Compound & Symmetry & Functional & Remark & ΔE_mix vs. C2/m Co3Ge4 and C2/m Co3Si4 [meV per atom] \\
\hline
monoclinic Co3Si2Ge2 & Cm & RPA@r2SCAN & doubtful: the cell and its end members may not have kept one structure & 13.11 \\
monoclinic Co3Si3Ge & Cm & HSE & doubtful: the cell and its end members may not have kept one structure & -5.190 \\
monoclinic Co3SiGe3 & Cm & GGA-PBEsol & doubtful: the cell and its end members may not have kept one structure & 5.312 \\